DFT results

RPBE gives BH₃ on NH-covered TiN(111) (θ = 1 ML NH, next-layer N sites) (molecular adsorption, coverage 1.08 nm⁻²) (remark: an idealized termination; a bond of the surface opens) a shortest bond from adsorbate B to surface N of 1.59 Å.